{"formula": "Al1 Au2 Y3", "sg": "P4/mmm", "xc": "PBEsol", "average DOS within approximately ±0.4 eV of the Fermi level [states/eV per atom]": 0.637, "G_VRH [GPa]": 34.98, "Hill-averaged Young's modulus [GPa]": 92.23, "single-crystal elastic constant C11 [GPa]": 119.7, "single-crystal elastic constant C12 [GPa]": 66.31, "single-crystal elastic constant C13 [GPa]": 68.99}
{"formula": "B1 C1 Nb1", "sg": "P6̄m2", "xc": "HISS", "atomic volume [Å^3/atom]": 9}